Computed values

Q: What does PBE0-D3(BJ) on r²SCAN+rVV10 geometries give for one triplet O2 molecule in amorphous phase of SnO2 (remark: not checked against measurements; a learned potential made the glass; the search can miss sites where the gas takes an electron or reacts)?
A: The solution energy at the lowest site (from the free gas, negative if bound, median over 5 cells) is 1.25 eV.

Task: estimate the PBE0-D3(BJ) on r²SCAN+rVV10 geometries result for one Ne atom in amorphous phase of MgSiO3 (remark: not checked against measurements; a learned potential made the glass; in some cells counted from a lower form of the glass).
Answer: solution energy at the lowest site (from the free gas, negative if bound, median over 5 cells) 0.08 eV

Q: What does rev-vdW-DF2 on r²SCAN+rVV10 geometries give for one CO2 molecule in amorphous phase of As2Se3 (remark: not checked against measurements; a learned potential made the glass)?
A: The solution energy at the lowest site (from the free gas, negative if bound, median over 5 cells) is -0.19 eV.

Task: estimate the r²SCAN+rVV10 result for one N2 molecule in amorphous HfAl2O5 (remark: not checked against measurements; a learned potential made the glass; for the intact gas, which may also react with the glass; in some cells counted from a lower form of the glass).
Answer: solution energy at the lowest site (from the free gas, negative if bound, median over 5 cells) 0.81 eV and solution energy at the lowest site with zero-point energy (from the free gas, negative if bound, median over 5 cells) 0.88 eV